Computed values

Within PBE+D3(BJ), Re2SSe3 (space group P-3m1, No. 164) is found to have an elastic constant C33 of 66.02 GPa, an elastic constant C44 of 21.77 GPa and a Poisson's ratio (Voigt–Reuss–Hill average) of 0.198.
CoAgCu (space group Imm2, No. 44) was studied in r2SCAN meta-GGA (remark: doubtful: the average over energy may be far from the value at the Fermi level itself, and can even change the other way), where its near-Fermi-level density of states (DOS, window half-width ≈ 0.2 eV) equals 0.657 states/eV per atom.
In3GaTe4 (space group I422, No. 97) (+2.25% biaxial strain in the (001) plane) was studied in vdW-DF, where its volume per atom equals 38 Å^3/atom.
ZrTi2MoN4 (space group R3m, No. 160) was studied in PET-MAD-S 1.6 (machine-learned potential), where its Voigt–Reuss–Hill shear modulus equals 110.1 GPa, its E_VRH equals 287.0 GPa, its elastic constant C11 equals 358.9 GPa, its elastic constant C12 equals 134.2 GPa, its elastic constant C13 equals 216.3 GPa and its elastic constant C33 equals 361.2 GPa.